Computed values

| formula | symmetry | system | functional | remark | result |
|---|---|---|---|---|---|
| polar orthorhombic ZrO2 containing Sn on 3.12% of cation sites and uncompensated V_O on 1.56% of O sites | - | mechanically free, single Zr31SnO63 SQS, monodomain, long axis as 1, polarization as 3, sign of P taken from the fluorite reference | DFT (PBEsol) | not checked against measurements | elastic constant C11 347 GPa; elastic constant C22 350 GPa; elastic constant C33 347 GPa; elastic constant C23 117 GPa; elastic constant C13 103 GPa; elastic constant C12 133 GPa |
| dissociative electron ionisation of an isolated CH2FBr molecule giving neutral CHFBr, H⁺ and 2 outgoing electrons | - | - | B2GP-PLYP-D3(BJ)//ωB97X-D3(BJ) | this method's mean absolute error is over its lab check's limit | thermochemical threshold energy at 0 K 17.71 eV |
| two-atom system of uncharged As and Nb in free space | - | for the lowest-energy unrestricted determinant found | scalar-relativistic CCSD(T) | unlike r2SCAN's | net number of unpaired spins (1.1 Å apart) 0.00 |
| bare Si(100) p(2×2) surface with tilted dimers | - | C atom (in C4H10N; bonded to 3 H and C; one of 2 alike) of reacted SiH3(NEt2) (split into SiH3 (on Si) and C4H10N (on Si)), adsorption density 0.85 nm⁻² | r²SCAN on r²SCAN+rVV10 geometries | other products may be lower | Bader charge of C (ground state) 0.06 e; Bader charge of C (with the core hole, counting its charge) -1.10 e; adsorbate's gain of Bader electrons with the core hole (which overstates the charge transfer) 0.16; range of the initial-state C 1s shifts over the like atoms (highest less lowest) 0.07 eV |
| La3Pd4Si4 | Immm, no. 71 | structure optimized with r2SCAN, axes chosen so that c > b > a | DFT (PBEsol) | - | product ρλ of resistivity and mean free path (constant mean free path, along a) 12.4 ×10⁻¹⁶ Ω m²; product ρλ of resistivity and mean free path (constant mean free path, along b) 16.2 ×10⁻¹⁶ Ω m²; product ρλ of resistivity and mean free path (constant mean free path, along c) 23.0 ×10⁻¹⁶ Ω m²; product ρλ of resistivity and mean free path (constant mean free path, from the conductivity's mean over directions) 16.1 ×10⁻¹⁶ Ω m² |
| amorphous SiOCN with 11% H (modelled as Si40O40N18C10H14) | - | reaction Si-O + H2O → Si-OH + H-O of one molecule with one Si-O bond, at one 1.68 Å bond picked for a low transition state, with the attacked Si bonded to 2 O and 2 C, and the leaving O to 2 Si at an angle of 133° to the bond, with the molecule beside it, before it reacts | r²SCAN+rVV10 | the glass is a bond-switching model | distance from the attacked Si to the leaving O 1.70 Å; distance from the attacked Si to the molecule's O 1.98 Å; distance from the molecule's O to the transferred H 0.97 Å; distance from the leaving O to the transferred H 2.71 Å |
| interstitial-site C at the 22° asymmetric boundary joining (10 -9 -1 7) and (5 -11 6 7) grain surfaces in Ru (hcp) | - | 101 sites prescreened with a machine-learned potential, this one at rank 9 from the most stable, 0.84 solute atoms per square nanometre | LAK + Landauer transport | the same calculation in r2SCAN missed its lab check on pure metals' clean boundaries; it moved off that site as it relaxed | specific resistance added to the clean boundary's 0 fΩ m²; specific resistance 0.664 fΩ m²; mean electron reflection probability (incident from the (10 -9 -1 7) grain) 50.8 %; mean electron reflection probability (incident from the (5 -11 6 7) grain) 52.0 %; Landauer conductance per area 0.7741 ×10¹⁵ S/m² |
| the gas-phase ion-pair formation e⁻ + CHF2CH2 → C2H3F⁺ + F⁻ + e⁻ | - | parent molecule: 2,2-difluoroethyl radical | CCSD(T)//ωB97X-D3(BJ) | not checked against measurements | thermochemical threshold energy at 0 K 9.18 eV |
| gaseous BO⁺ | - | singlet, cation of: boron monoxide | PBE0-D3(BJ)//ωB97X-D3(BJ) | - | electronic energy of the triplet relative to the singlet 0.17 eV |
| wurtzite GaN | P63mc | Ti on Ga's site, in its lowest form at each charge | HSE06 hybrid DFT | not checked against measurements | lowest principal value of the elastic dipole (positive if it expands the crystal) (charge +1, Fermi level at the valence band top) -0.7 eV; middle principal value of the elastic dipole (positive if it expands the crystal) (charge +1, Fermi level at the valence band top) 3.6 eV; highest principal value of the elastic dipole (positive if it expands the crystal) (charge +1, Fermi level at the valence band top) 3.6 eV |
| adsorbate-free W (110) facet | - | surface W atom (bonded to 10 W, and to 2 C of the adsorbate; 0.1 Å above the adsorbate-free surface's top heavy atom) beside intact adsorbed hexafluoroacetylacetone (enol), adsorption density 0.88 nm⁻² | r²SCAN+rVV10 | - | shortest bond length W-W 2.73 Å; longest bond length W-W 3.22 Å; shortest bond length W-C (to the adsorbate) 2.28 Å; longest bond length W-C (to the adsorbate) 2.57 Å |
| wurtzite ZnO with Na on 4.17% of the cation sites and Sc on 4.17% of the cation sites | - | stress-free, one quasi-random Zn44Na2Sc2O48 cell | DFT (PBEsol) | the same calculation in r2SCAN+rVV10 missed its lab check | optical permittivity perpendicular to c 4.88; optical permittivity along c 4.97 |
| LaYO3 (perovskite) | - | single-domain Pnma phase at 0 K, lattice fixed at its stress-free parameters, a ≤ b ≤ c in pseudocubic notation | DFT-LDA | - | static permittivity along a 29.5; static permittivity along b 29.5; static permittivity along c 56.2 |
| Si–Si bond rupture on H₂O attack in aqueous medium (silicon represented by the cluster SiH2(OH)–SiF3) | - | model with 3 extra explicit waters, reacting associatively in pure water | ωB97M-V/SMD//B3LYP-D4 | this method missed its lab check | electronic energy of the reactant complex relative to the separated reactants -38.8 kJ/mol; electronic energy of the first intermediate relative to the separated reactants (adduct) -26.2 kJ/mol; electronic energy of the second transition state relative to the separated reactants (H transfer) -0.4 kJ/mol; electronic energy of the second intermediate relative to the separated reactants (adduct) -0.4 kJ/mol; electronic energy of the third transition state relative to the separated reactants (Si-Si breaks) 2.5 kJ/mol; electronic energy of the third intermediate relative to the separated reactants (with the bond broken and a new group on the center) -31.8 kJ/mol |
| the gas-phase dissociative electron attachment e⁻ + InBrI → InBr⁻ + I | - | - | PBE0-D3(BJ)//ωB97X-D3(BJ) | not checked against measurements | thermochemical threshold energy at 0 K 0.42 eV |
| amorphous InGaZnO4 cooled from the melt at 3 K/ps | - | In atom (bonded to 5 O at 2.03 to 2.22 Å), sample 2, generated by quenching, no defect introduced | HSE06 on r²SCAN geometries | such values missed their lab check, which had only other elements; a learned potential made the glass | quadrupole coupling C_Q of ¹¹⁵In -129 MHz |
| product complex of the gas-phase reaction HfCp2Cl2 + HOSiH2OSiH2OH → Hf(OSiH2OSiH2OH)CpCl2 + CpH | - | singlet; second reactant: a molecular model of a pair of neighbouring silanols; surface modeled: silica | PW6B95-D3(BJ)//ωB97X-D3(BJ) | not checked against measurements | enthalpy at 298 K relative to the separated reactants -69.6 kJ/mol |
| transition state in the aqueous cleavage of the Si-C bond of Si(OH)3-CH2SiH3 (a cluster model of SiC or SiCO) by water | - | 2 further explicit waters, in pure water, direct path with no adduct; at this point: Si-O forms, Si-C breaks and H transfer | B3LYP-D4/C-PCM | - | Si-C distance (bond to the leaving group) 2.769 Å; magnitude of the imaginary frequency 271 cm-1; Si-O distance (forming bond) 1.666 Å; angle between the forming bond and the bond to the leaving group 73 degrees |
| F at the coincidence-site interface formed by joining Cu(111) to Ru(0001) | - | substituting on the most compressed Cu site, one solute atom per 0.72 nm², matched at 13:12 surface cells, rotated by 16.1°, Ru strained by -2.7% and -2.7% | r2SCAN meta-GGA | not checked against measurements; an idealized interface, with no sites tried inside the Ru | segregation energy from a substitutional site in bulk Cu (negative if bound) 0.00 eV |
| amorphous HfO2 with 6.7 OH per nm² | - | H2 adsorbed on a full inhibitor layer of (dimethylamino)trimethylsilane (bound by SiMe3(NMe2) + H* → SiC3H9* + C2H7N; 2.5 per nm²), 1.19 nm² cell, gas at 10 Pa | transition-state theory on r²SCAN+rVV10 | this method missed its lab check on layers' densities and losses; one patch of a glass that a learned potential made | log10 of the equilibrium fractional coverage by the intact molecule, ignoring reactions (250 °C) -7.8 |
| an O vacancy holding one H in amorphous Ga-Zn oxide (Ga:Zn = 1:5) | - | mean over sites | r2SCAN meta-GGA | a learned potential made the glass; not checked against measurements; leaves out levels buried in the valence band, so may be too shallow; some of its traps are shallow in r2SCAN, and may ionise in a larger cell | filled Kohn-Sham defect level relative to the conduction band minimum (charge -1) -0.28 eV |
| water-solvated anion C5H7O2⁻ | - | singlet; ligand, in any protonation state: acetylacetonate | ωB97M-V/SMD//B3LYP-D4 with no outer waters | - | intrinsic atomic orbital charge on the most negative donor atom -0.73 e |
| gaseous CFBr2I | - | name: dibromofluoroiodomethane | ωB97M-V//ωB97X-D3(BJ) | - | I 5p share of the extra electron's orbital in the relaxed anion 42 %; C 2p share of the extra electron's orbital in the relaxed anion 17 %; C 2s share of the extra electron's orbital in the relaxed anion 17 %; Br 4p share of the extra electron's orbital in the relaxed anion 16 %; root-mean-square radius of the extra electron's orbital in the relaxed anion 2.3 Å |
| amorphous HfF4 | - | ligand transfer F* + BCl3 → Cl* + BFCl2, which hands Cl to a top Hf atom (originally bonded to 6 F), 1.39 nm² cell | transition-state theory on r²SCAN+rVV10 | this method missed its lab check on barriers; a lower path may exist; much of the barrier may be the way back from a partly reacted state; one site of one small amorphous model | log10 of the rate of crossing the barrier in s⁻¹ (from the gas at 1 Torr, per free site, 250 °C) 4.2; log10 of the rate of crossing the barrier in s⁻¹ (from the gas at 1 Torr, per free site, 350 °C) 3.7 |
| bcc W(110) under a thin melt-quenched Ta layer | - | areal atomic density of layer 28 nm⁻², 2 samples averaged, 114 Å² periodic surface cell | r²SCAN + Boltzmann transport | this method missed its lab check; a learned potential made the layer; so thin a layer can crystallize, which makes the result depend on the cell; the samples are probably one ordered structure | diffuseness 1 - p of electron scattering (share of drift momentum lost, 0 if specular) 0.022; added resistivity times thickness per surface of a thick film (averaged over current directions) 0.31 μΩ cm nm; added resistivity times thickness per surface of a thick film (current along [001]) 0.22 μΩ cm nm; added resistivity times thickness per surface of a thick film (current along [1-10]) 0.40 μΩ cm nm |
| substrate-free film of 8 cation layers cut parallel to (100) from crystalline GeO2 of the α-PbO2 structure type (Pbcn) | - | indices in the a, b, c = 4.3, 5.3, 4.8 Å setting, adsorbate-free | LDA on r²SCAN+rVV10 geometries | not checked against measurements | surface energy (mean of both faces) 1.92 J/m²; energy relative to the bulk rutile (P42/mnm) phase 471.1 meV per cation; energy of the crystal that it was cut from relative to the bulk rutile (P42/mnm) phase 91.3 meV per cation; magnitude of the difference between its faces' vacuum levels 0.00 eV |
| In on Al's site near the interface of amorphous Al2O3 on amorphous InGaZn4O7 | - | 0.2 Å into the amorphous InGaZn4O7 from interface 1, at a site bonded to 5 O, Fermi level at the VBM of amorphous InGaZn4O7, against tetragonal In and fcc Al | HSE06 hybrid DFT | one site in one model; a hybrid's energy for a metal is a doubtful reference; not checked against measurements | formation energy (charge 0) 3.80 eV |
| gaseous Mg(NHMe)2 | - | name: bis(methylamido)magnesium | binary-encounter-Bethe (BEB) theory on Hartree-Fock orbitals with an ωB97M-V threshold | not checked against measurements | peak total electron-impact ionization cross section 14.1 Å²; electron energy at the peak of the ionization cross section 70 eV |
| In-Ga-Zn oxide (amorphous, 1:2:1 metal atomic ratio) | - | O atom (neighbours Ga at 1.83 Å (which has 4 O), Ga at 1.90 Å (4 O), Zn at 2.08 Å (4 O); 2.48 Å from the defect) at an O vacancy (charge +2; the missing O was bonded to 1 In, 2 Ga and 1 Zn; nearest metals Ga at 2.4 Å, Zn at 2.5 Å, In at 2.5 Å, Ga at 2.8 Å and Ga at 3.6 Å) | r2SCAN meta-GGA | such values missed their lab check; a learned potential made the glass | quadrupole coupling C_Q of ¹⁷O 5.92 MHz; field-gradient asymmetry η 0.20 |
| gas-phase reaction Sn(OiPr)4 → Sn(OiPr)3 + OiPr | - | - | a collision-limit estimate on PBE0-D3(BJ) | not checked against measurements | log10 of an upper bound on the high-pressure rate constant in s⁻¹ (200 °C) -12.5; log10 of an upper bound on the high-pressure rate constant in s⁻¹ (300 °C) -6.7; log10 of an upper bound on the high-pressure rate constant in s⁻¹ (400 °C) -2.6 |
| Si0.5Ge0.5(100) 2×1 with a single Cl bonded to each dimer atom | - | etch step (*Ge)(*GeCl)(*Si)SiCl + H(g) → (*Ge)(*Si)SiHCl + *GeCl• (H• breaking the Si-Ge dimer bond, from the Si side), simulation cell with a 1.22 nm² cross-section parallel to the surface | r²SCAN+rVV10 | one random arrangement of the alloy | zero-point correction to the reaction energy (from the separated reactants to the product) 0.20 eV |
| one Li atom on freestanding single-layer h-BN with an isolated B monovacancy | - | - | HSE06+rVV10 on r²SCAN+rVV10 geometries | not checked against measurements; leaving the opening costs more | barrier to pass through the sheet from where it lands 1.70 eV |